DFT results

r²SCAN run on oxygen vacancy with incorporated hydrogen near the interface between amorphous SiO2 and the amorphous InGaZnO4 beneath it, 2.2 Å from interface 2 on the amorphous InGaZnO4 side (remark: one site in one model; the defect moves or rebonds away from this site; an unsure charge correction; a lower structure may be missing; the passivant doesn't stay bonded at the defect; includes a wider rearrangement of the stack; not checked against measurements) finished: reaction energy of passivation with H2 as the atomic reservoir, EF at midgap of amorphous InGaZnO4 (negative if exothermic) = -2.18 eV